Calculated properties

crystal & symmetry & case & theory & remark & result \\
\hline
monoclinic hafnia & #14 & zirconium-on-hafnium substitution paired with an yttrium-on-hafnium substitution, charge +1, spin 1, about C1 symmetry, nucleus: O with 2 Hf at 2.10 to 2.12 Å, 1 Y at 2.25 Å and 1 O at 2.27 Å, 2.65 Å from the atom with the most spin & HSE06 & - & p-projected spin magnetization within the atom's PAW sphere 0.413 electrons \\
ZB BeO containing 8.33% zinc (cation basis) & - & unstressed, disorder represented by a single Be$_{44}$Zn$_4$O$_{48}$ quasirandom cell & r2SCAN+rVV10 & not checked against measurements & lattice parameter a 3.856 Å \\
single Cl atom on a freestanding 1H-WS$_2$ monolayer with one S vacancy in the top surface & - & - & RPBE-D3(0) on r2SCAN+rVV10 geometries & barely checked against measurements & BE at the most stable site (vs. gas-phase atom, positive if bound) 2.51 eV; energy relative to ½ Cl$_2$, at its deepest site -1.21 eV; energy relative to an adatom on the pristine sheet, at its deepest site -1.66 eV \\
clean Al(111) & - & band of the symmetric C-H stretch of CH3 bonded to Al (one mode per cell) at the reacting site after the step SiMe3* → SiMe2* + Me* (earlier: SiMe3(NMe2) dissociates at its bond to NMe2), slab model with a cell area of 1.1 nm² & rev-vdW-DF2 & such values missed their lab check in r2SCAN+rVV10; the product may have lower forms & band position (harmonic approximation) 2904 cm-1 \\
Al$_3$Sc (scandium trialuminide) & #221 & vacancy-mediated cadmium diffusion, Al-site substitutional–vacancy pair, vacancy also on the Al site & optB86b-vdW on r2SCAN geometries & the same calculation in r2SCAN missed its lab check & activation energy for diffusion with a frozen-in vacancy concentration 0.93 eV \\
aqueous reaction in which ClO⁻ oxidizes the silicon–silicon bond of Si(OH)F-Si on an edge of the hydrogen-capped ten-silicon cage representing the silicon (100) face & - & with 3 extra water molecules treated explicitly, 1 mol L⁻¹ etchant, oxidation via a multistep mechanism & LC-ωPBE-D3(BJ)/SMD//B3LYP-D4 & this method missed its lab check & relative Gibbs energy of the pre-reactive complex (25 °C, separated reactants as zero) 9.5 kJ mol⁻¹; Gibbs energy of the addition intermediate at 25 °C measured from the isolated reactants 11.3 kJ mol⁻¹; Gibbs energy of the second transition state relative to the separated reactants (Si-O forms, Si-Si breaks and O-Cl breaks, 25 °C) 38.2 kJ/mol; ΔG of the product complex vs. separated reactants (25 °C) -468.0 kJ mol⁻¹ \\
baddeleyite (zirconium dioxide) & - & nitrogen-on-oxygen substitution paired with an aluminum-on-zirconium substitution, charge +3, spin 1/2, on the O site with 3 Zr at a mean 2.09 Å, about C1 symmetry, nucleus: Zr with 7 O at 2.03 to 2.40 Å, 3.38 Å from the atom with the most spin & HSE06 & - & quadrupolar coupling constant of ⁹¹Zr -40.8 MHz; asymmetry parameter η 0.60; ∫(ρ↑ − ρ↓) dV over the atom's Voronoi cell 0.005 electrons; s contribution to the site's PAW-sphere spin magnetisation 0.001 electrons; atomic d spin population ρ$_d$ (PAW sphere) 0.002 electrons \\
amorphous In-Zn mixed oxide with a molar In-to-Zn ratio of 1:2 & - & Zn atom (bonded to 4 O; 3.18 Å from the defect) at interstitial H (charge -1; as H on metal; nearest metals Zn at 1.6 Å, Zn at 1.7 Å, Zn at 3.2 Å, Zn at 3.2 Å and Zn at 3.2 Å) & LAK on r2SCAN geometries & such values missed their lab check; a learned potential made the glass; usually not the lowest form at this charge & ⁶⁷Zn NMR quadrupolar coupling parameter C_Q -18.9 MHz \\
reaction MoCp(CO)2(NO)(g) + 3/2 HCHO(g) → Mo(s) + 3/2 C2H2(g) + HCN(g) + 9/2 CO(g) + 2 H2(g) & - & - & RPBE//rev-vdW-DF2 & this method missed its lab check, putting depositions too far uphill & reaction energy from total electronic energies 6.19 eV; free energy of reaction, ΔG$_r$, at 200 °C and a partial pressure of 1 bar for each gas 0.91 eV; free energy of reaction, ΔG$_r$, at 300 °C and a partial pressure of 1 bar for each gas -0.04 eV; free energy of reaction, ΔG$_r$, at 400 °C and a partial pressure of 1 bar for each gas -0.99 eV \\
Ru2Al3 & I4/mmm & Ir migration by the vacancy mechanism, on Ru's site, paired with a vacancy of Ru, rich limits set by the pure elements or spontaneous vacancies, ignoring other compounds & r2SCAN & this method missed its lab check; diffusion in real samples may be far faster & activation energy of diffusion with equilibrium vacancies, Ru-rich 6.10 eV; activation energy of diffusion with equilibrium vacancies, Al-rich 4.18 eV \\
4H-silicon carbide & - & scandium-on-silicon substitution paired with a chlorine-on-carbon substitution, 4H polytype, charge +1, spin 1/2, on the quasi-cubic site of C and the quasi-cubic site of Si, about Cs symmetry, nucleus: Cl with 3 Si at 2.24 to 2.53 Å and 1 Sc at 2.49 Å, part of the defect, 2.53 Å from the atom with the most spin & HSE06 & the sign means little, as η is near 1 & ³⁵Cl quadrupole coupling constant 15.8 MHz; asymmetry parameter η 0.91 \\
dimerized Ge(100)-(2×1) surface with one Cl per dimer atom, after 0.8 O/nm² are adsorbed & - & in-plane supercell area: 1.28 nm2 & r2SCAN+rVV10 & a rebuilt layer, which a real surface needn't reach; from a provisional projection & O-Ge ICOHP (avg.), added O attached to 2 Ge -7.27 eV; mean ICOBI per O–Ge bond, added O with 2 Ge neighbours 0.79 \\
clean W(110) dosed with 7.1 Cl atoms per nm² & - & one impact of a neutral 25 eV Ar atom, normal incidence, b(Cl) = 1.48 Å and b(W) = 0.57 Å, with Cl 1.9 Å above the top and W at it, T$_s$ = 0 K, depth counted from the highest atom of the host, positive below & r2SCAN molecular dynamics & one trajectory, not a mean & E$_k$(projectile) at t = 44 fs 5.95 eV; E$_k$(projectile) at t = 70.7 fs 4.60 eV; E$_k$(projectile) at t = 95.7 fs 6.15 eV; E$_k$(projectile) at t = 119.5 fs 6.23 eV; E$_k$(projectile) at t = 143.2 fs 6.22 eV \\
Ru (ruthenium metal) & #225 & uniaxial tension along [100] superimposed on a constant hydrostatic pressure of 4 GPa, other stress components relaxed, stress and strain relative to the hydrostatic state & r2SCAN & past the first instability in r2SCAN & true stress at 22.5% elongation 51.8 GPa; true stress at 25% elongation 51.7 GPa; true stress at 27.5% elongation 51.4 GPa; true stress at 30% elongation 50.9 GPa; true stress at 32.5% elongation 49.2 GPa \\
polar o-ZrO$_2$ with 3.12% of the cations replaced by Be and 1.56% of the O sites left vacant as compensation & - & (111) film, 0% biaxial strain, Zr$_{31}$BeO$_{63}$ SQS cell, homogeneous polarization switching via Pbcm with O crossing the cation planes & r2SCAN+rVV10 & not checked against measurements & polarization switching barrier 142.2 meV per formula unit; end-point energy difference of the switching path (final minus initial) at fixed dopant arrangement 13.3 meV per formula unit; P$_s$ = ΔP/2 along the c axis 70.2 μC cm⁻²; projection of the spontaneous electric polarisation onto the film normal 41.1 μC cm⁻² \\
HfB$_2$ (hafnium diboride) & #191 & vacancy-mediated lithium diffusion, Hf-site substitutional–vacancy pair, vacancy also on the Hf site & optB86b-vdW on r2SCAN geometries & not checked against measurements; may not be converged with the cell's size & impurity–vacancy binding energy (positive if attractive) -0.52 eV \\
2H-MoTe$_2$ (P63/mmc) with a substitutional O_Te density of 2.6×10²⁰ cm⁻³ (1% of the Te sublattice) & - & bulk layered structure, periodically repeated neutral impurities, r2SCAN+rVV10 lattice of the pure host, spin-orbit coupling not included & r2SCAN on r2SCAN+rVV10 geometries & the same calculation in HSE06 missed its lab check & calculated shift in bandgap energy from the undoped to the doped crystal (host-like band edges) -0.013 eV \\
single Ga interstitial in amorphous SiOₓ, x = 1.75 & - & net charge +1, Fermi energy at midgap, cell average over ground-state sites & r2SCAN & not checked against measurements; the glass is a bond-switching model & solution energy relative to bulk Ga 1.74 eV; insertion energy relative to an isolated Ga atom -1.10 eV \\
gas-phase ligand-exchange reaction GeCl(CH$_3$)$_3$ + Al(CH$_3$)$_3$ → Ge(CH$_3$)$_4$ + Al(CH$_3$)$_2$Cl & - & - & r2SCAN-D4//ωB97X-D3(BJ) & not checked against measurements & enthalpy change of the reaction at 298 K -65.6 kJ mol⁻¹ \\
gaseous Si(CH2SiMe3)Cl3 & - & name: trichloro(trimethylsilylmethyl)silane & binary-encounter-Bethe (BEB) theory on G0W0 levels//ωB97X-D3(BJ) & not checked against measurements & electron ionization (EI) cross-section peak energy 68 eV \\
GaN (gallium(III) nitride) & - & niobium-on-gallium substitution, energetically preferred configuration in each charge state & HSE06 & not checked against measurements & P$_{min}$ (q = 0), lowest principal value of the elastic dipole tensor P$_{ij}$ (P > 0 for expansion) 4.7 eV; second-largest principal component of the elastic dipole tensor for charge state 0 (positive if the defect expands the lattice) 10.3 eV; P$_1$ in the 0 charge state (elastic dipole principal values ordered P$_1$ ≥ P$_2$ ≥ P$_3$, positive for dilatation of the crystal) 10.3 eV \\
amorphous In$_2$O$_3$ (a-In$_2$O$_3$) & - & O atom (neighbours In at 2.11 Å (which has 6 O), In at 2.13 Å (6 O), In at 2.20 Å (5 O), In at 2.35 Å (6 O); 2.3 Å from the defect) at an O vacancy (charge +2; the missing O was bonded to 4 In; nearest metals In at 2.1 Å, In at 2.3 Å, In at 2.6 Å, In at 2.7 Å and In at 3.3 Å) & HSE06 ΔSCF on r2SCAN geometries & not checked against measurements; a learned potential made the glass; without the cell's charged background, about 0.2 eV higher per unit of positive charge & oxygen 1s core-level binding energy minus its mean value in the film without defects 0.36 eV \\
ZnInGaO$_4$ (indium gallium zinc oxide) & #160 & vacancy on the O sublattice, ordered model, O site coordinated by 1 Zn and 3 In, charge state +2 & PBEsol (partly with r2SCAN force constants) + T-matrix & not checked against measurements; the defect's scattering is probably a little low; a charged defect's resonance can depend on the cell's size; the real, disordered material conducts heat much less well; a lower structure may have been missed; this charge state may not be the stable one & lowest frequency of resonant phonon scattering, identified from phase shifts, sharp or broad 2.2 THz \\
amorphous In-Ga-Zn oxide (In:Ga:Zn = 1:3:6) & - & O atom (bonded to 1 In, 1 Ga and 1 Zn at 1.82 to 2.06 Å) (the 3rd highest in coupling of 3 such), defect-free, quenched sample 7 & r2SCAN & such values missed their lab check; a learned potential made the glass & ¹⁷O QCC (C_Q) 4.95 MHz; electric field gradient asymmetry parameter 0.59 \\
shorted metal-ferroelectric-metal structure of Pca2_1 Hf$_{0.5}$Zr$_{0.5}$O$_2$(001) with W(110) as top and bottom electrodes & - & 8 cation planes thick, ordered alloy, bcc W strained to fit the film, abrupt single-domain model, polarization counted from cubic fluorite, with 1/2 O removed and 1/2 F added for each outermost cation at its top interface, at the top electrode & LDA on r2SCAN+rVV10 geometries & the same calculation in r2SCAN+rVV10 missed its lab check; includes any change in the interface's bonding & change in electron barrier height on polarisation reversal (pointing away from the electrode minus towards it) -0.53 eV \\
single Bi atom adsorbed on Mg(0001) & - & - & transition-state theory on r2SCAN+rVV10 & this method missed its lab check on barriers; only a scale, as the barrier is under 3 kT & single-path hopping rate in the most favorable direction at 100 °C 7.9e+10 s⁻¹; single-path hopping rate in the most favorable direction at 250 °C 1.7e+11 s⁻¹; single-path hopping rate in the most favorable direction at 400 °C 2.7e+11 s⁻¹ \\
antipolar orthorhombic (Pbca) HfO$_2$ doped with 12.5 cat.% Ti & - & lattice-matched to the polar phase's (111) plane under 0% biaxial strain, own minimum-energy orientation, cation disorder from a single Hf$_{28}$Ti$_4$O$_{64}$ SQS & HSE06 on r2SCAN+rVV10 geometries & not checked against measurements & highest occupied level relative to that of the polar Pca2_1 film, aligned at the anions -0.10 eV; CBM relative to the polar Pca21 film's CBM, anion-aligned -0.10 eV \\
amorphous In-Ga-Zn oxide (In:Ga:Zn = 3:1:1) & - & Zn atom (bonded to 3 O at 1.88 to 1.93 Å), defect-free, quenched sample 6 & HSE06 on r2SCAN geometries & such values missed their lab check; a learned potential made the glass & ⁶⁷Zn NMR quadrupolar coupling parameter C_Q 51.5 MHz \\
AlN (wurtzite), Zn content 12.5% and Sn content 12.5% of cation sites & - & unstressed, one Al$_{36}$Zn$_6$Sn$_6$N$_{48}$ SQS, +P to −P along the lowest unconstrained path located, 48 f.u. switched & r2SCAN+rVV10 & not checked against measurements & polarization switching barrier 87.6 meV per formula unit \\
gas-phase dissociation Ti(OMe)4(NHMe2)⁺ (in loosely held pieces) → Ti(OMe)4 + HNMe2⁺ & - & - & ωB97M-V//ωB97X-D3(BJ) & not checked against measurements; DFT may falsely share the charge between the ion's pieces & energy of dissociation at 0 K 1.27 eV \\
α-aluminum oxide & - & magnesium-on-aluminum substitution paired with a lanthanum-on-aluminum substitution, energetically preferred configuration in each charge state & r2SCAN & not checked against measurements & min eig(P$_{ij}$), elastic dipole tensor, q = -1, E$_F$ − E$_{VBM}$ = 0 (positive for expansion) 17.6 eV; second-largest principal value of the elastic dipole tensor P$_{ij}$ at q = -1 with the Fermi level at the valence band edge (positive sign for expansion) 43.9 eV; largest principal elastic dipole component, q = -1, Fermi level referenced to and set at the VBM (positive sign for lattice dilation) 46.1 eV \\
quartz-type germania & - & potassium-on-germanium substitution & DD-RSH-CAM & this charge state isn't settled & d$_{NN}$(K–O) at q = +3 2.56 Å; off-center distance of the K dopant, charge state +3 1.68 Å; d$_{NN}$(K–O) at q = +2 2.58 Å; off-center distance of the K dopant, charge state +2 1.74 Å; d$_{NN}$(K–O) at q = 0 2.50 Å; off-center distance of the K dopant, charge state 0 1.45 Å \\